{"formula": "a free-standing (-111) film of 3 cation layers cut from monoclinic (P21/c) HfO2", "case": "with 4 H2O taken up on each face per 44 Å² cell", "xc": "one-shot HSE06 on r2SCAN+rVV10 orbitals and geometries", "remark": "not checked against measurements; some molecules are loosely bound and turn easily; sensitive to the arrangement of H; the k-mesh can miss a band edge", "ionisation potential referenced to the higher of the two faces' vacuum levels [eV]": 6.26, "ionisation energy on the lower-vacuum-level side [eV]": 6.23, "E_vac − E_CBM at the surface with the higher vacuum level [eV]": 0.64, "electron affinity relative to the lower of the film's two vacuum levels [eV]": 0.60, "calculated Eg (counting any surface states) [eV]": 5.6}
{"formula": "formation of the GeCl2⁺/Cl⁻ ion pair in electron collisions with free GeCl3 molecules", "xc": "ωB97M-V//ωB97X-D3(BJ)", "remark": "not checked against measurements", "thermochemical reaction threshold ΔE(0 K) [eV]": 8.43}
{"formula": "fluorine-on-oxygen substitutional defect in amorphous indium-gallium-zinc oxide (In:Ga:Zn molar ratio of 5:1:3)", "case": "charge -1, as a fluoride ion, with two electrons trapped near it, with F bonded to Zn at 2.20 Å, In at 2.21 Å, In at 2.51 Å", "xc": "DFT-r2SCAN", "remark": "a learned potential made the glass; in a larger cell the conduction band may take its electrons", "highest harmonic vibrational frequency of the defect atoms (host fixed) [cm-1]": 304, "Bader effective charge of that F [e]": -0.81}
{"formula": "AlN(0001) with 3/4 ML NH2 and 1/4 ML NH3 on the top-layer Al atoms", "case": "reaction N-H* + SiMe2(NMe2)2 → N-SiMe2(NMe2)* + HNMe2 (SiMe2(NMe2)2 = bis(dimethylamino)dimethylsilane), 1.00 nm² slab cell, gas phase at 10 Pa", "xc": "transition-state theory on ωB97M-V//r2SCAN+rVV10", "remark": "r2SCAN+rVV10 missed its lab check on sticking probabilities; includes a surface proton's move; the polar slab has an unscreened field", "log10 kr (reverse reaction, kr in s⁻¹) at 250 °C": -6.0}
{"formula": "the gas-phase dissociative electron attachment e⁻ + FeOCl2 → FeCl2⁻ + O", "xc": "r2SCAN-D4//ωB97X-D3(BJ)", "remark": "not checked against measurements", "thermochemical reaction threshold ΔE(0 K) [eV]": 1.17}
{"formula": "bare Ag(111)", "case": "ordered monolayer of the phosphonic acid C4H11O3P (R-PO(OH)2 → RPO3H* + ½ H2, R = butyl), 4.63 molecules per nm², 1 per cell", "xc": "optB88-vdW on rev-vdW-DF2 geometries", "remark": "this kind of calculation missed its lab check; such changes were mostly too negative; noisy by about 0.05 eV", "WF shift vs. uncoated substrate [eV]": -0.76}
{"formula": "pair of neutral Al and Zn atoms in vacuum", "case": "lowest-lying state found, unrestricted orbitals", "xc": "scalar-relativistic r2SCAN", "S² expectation value at an internuclear distance of 1.1 Å": 3.75, "S² expectation value at an internuclear distance of 1.2 Å": 3.75, "S² expectation value at an internuclear distance of 1.3 Å": 3.76, "S² expectation value at an internuclear distance of 1.4 Å": 3.76, "S² expectation value at an internuclear distance of 1.5 Å": 3.76, "S² expectation value at an internuclear distance of 1.6 Å": 0.76}
{"formula": "Ta-site Al in amorphous Ta36Si14N50", "case": "site-averaged", "xc": "DFT-r2SCAN", "remark": "a learned potential made the glass", "QTAIM charge of Al [e]": 2.41, "V_Bader(Al) [Å³]": 3.9, "local magnetic moment of Al [μB]": 0.0, "nearest-neighbour distance from Al [Å]": 1.93}
{"formula": "layer of P adatoms on the Al-terminated (001) surface of θ-phase CuAl2", "case": "supercell area of 1.46 nm²", "xc": "optB88-vdW//rev-vdW-DF2", "remark": "not checked against measurements; lies above a mixture of thinner and denser layers in rev-vdW-DF2", "integral formation energy per adsorbate at 2.7 nm⁻², PH3(g)/H2(g) references [eV]": -1.52}
{"formula": "elementary step Mo(N(CH3)2)4* → Mo(CH3NCH2)(N(CH3)2)3* + H* on the C-covered Mo(110) surface (9.1 C atoms nm⁻²)", "case": "supercell area of 1.75 nm²", "xc": "harmonic transition-state theory on optB88-vdW//rev-vdW-DF2", "remark": "the same calculation in rev-vdW-DF2 missed its lab check on clean surfaces' barriers; the layer has a lower arrangement that the search missed; the surface itself rearranges; counts from the reactant's rearranged layer; may include a further rebuilding of the surface", "log10 of the reactive sticking coefficient at 300 °C, neglecting site blocking by the layer": 0.0}
{"formula": "gas-phase dissociative electron attachment e⁻ + RhCp(CO)(PH3) → Rh(CO)(PH3) + Cp⁻", "xc": "PBE0-D3(BJ)//ωB97X-D3(BJ)", "remark": "not checked against measurements", "thermochemical reaction threshold ΔE(0 K) [eV]": 1.79}
{"formula": "hexagonal GaN", "case": "Ga-site Ni (Ni_Ga), charge 0, spin 3/2, about C3v symmetry, nucleus: Ga with 4 N at 1.95 Å, 5.18 Å from the atom with the most spin", "xc": "PBEsol on HSE06 geometries", "remark": "the isotropic part lacks core polarization", "⁶⁹Ga isotropic hyperfine coupling [MHz]": -1.48, "axial hyperfine coupling constant b of ⁶⁹Ga (with A∥ = a + 2b) [MHz]": 0.02}
{"formula": "NH2/NH-terminated β-Si3N4(0001) (6.0 NH2 nm⁻², 6.0 NH nm⁻²)", "case": "band of the twist of CH2 bonded to C and Si (mixed with the rock of CH3 bonded to C; the higher in wavenumber of 2 such; one mode per cell) at the reacting site after the step N-H* + Si(nPr)Cl3 → N-Si(nPr)Cl2* + HCl, 1.5 nm² surface cell", "xc": "rev-vdW-DF2", "remark": "not checked against measurements; the product may have lower forms", "IR intensity per cell with the field normal to the surface [km/mol]": 1.2}
{"formula": "HfSiO4", "sg": "I4_1/amd, No. 141", "case": "Si-site In (In_Si)", "xc": "DD-RSH-CAM", "remark": "this method missed its lab check", "trap level Et − Ev (−1/−3) [eV]": 7.39, "trap depth Ec − Et (−1/−3) [eV]": 1.48}
{"formula": "vacancy-compensated Mg-doped Hf0.5Zr0.5O2 (monoclinic, P21/c) with 9.38% Mg on cation sites and 4.69% vacancies on O sites", "case": "stress-free, Zr15Hf14Mg3O61 SQS supercell, one configuration", "xc": "r2SCAN+rVV10", "remark": "not checked against measurements", "BH [GPa]": 191, "arithmetic mean of the Voigt and Reuss shear moduli [GPa]": 88}
{"formula": "AlH2Cl adsorbed on Al-terminated Al3Ta(110)", "xc": "RPBE//rev-vdW-DF2", "remark": "the same calculation in rev-vdW-DF2 missed its lab check on binding energies", "harmonic ΔG_ads at 200 °C, 10 Pa [eV]": -0.33, "harmonic ΔG_ads at 300 °C, 10 Pa [eV]": -0.07, "harmonic ΔG_ads at 400 °C, 10 Pa [eV]": 0.19}